First-principles data

geikielite (magnesium titanium trioxide) [R-3], point defect Bi_Mg, on 1 of 8 sublattice sites; WC; total spin magnetic moment of the cell: 1 μB; highest spin magnetic moment among all atomic sites: 0.397 μB
triclinic TaHf4SSe9 [P1], neutral point defect V_Se (site 8 of 9), 30-atom simulation cell; DFT-r2SCAN; DOS within ~0.4 eV of E_F: 0.157 states/eV per atom
tetragonal Sn2Rh2Sr [I4/mmm], (101) facet, d_slab = 4.1 Å; MS-PBEl (remark: doubtful); DOS within ~0.2 eV of E_F: 0.747 states/eV per atom
monoclinic MnCr2TiO8 [Cm]; r2SCAN0; highest spin magnetic moment among all atomic sites: 2.653 μB; formation energy referenced to the Cm phases of Cr3MnO8 and Ti3MnO8: -0.522 meV per atom
AlB2-type ScB2 [P6/mmm], Ga substituting for Sc, 25% Ga; DFT (LDA); DOS within ~0.4 eV of E_F: 0.302 states/eV per atom
hexagonal Mo2ZrN3 [P63/mcm], neutral point defect V_N, 36-atom simulation cell; DFT-HSE06; DOS within ~0.4 eV of E_F: 0.367 states/eV per atom
tetragonal Ru3W [I4/mmm]; optB86b-vdW; DOS within ~0.2 eV of E_F: 0.865 states/eV per atom; mean carrier speed at the Fermi energy: 4.894 10⁵ m/s
cubic CoKRb2H6 [Fm-3m], (110) facet, d_slab = 8.8 Å; DFT-r2SCAN; surface energy σ: 0.47 J/m²